DFT results

crystal  symmetry  theory  electron effective mass m* [m₀]
Hf$_2$CoRhSb$_2$  Pm, #6  r²SCAN  1.60
CrTeBr  P3m1, #156  r2SCAN+rVV10  1.20
C$_{16}$H$_{28}$Co$_2$N$_2$O$_{22}$P$_4$  P$\bar{1}$, #2  r2SCAN+rVV10  6.60
C10H22Cl4N2Pd  P21/c  r2SCAN+rVV10  16.00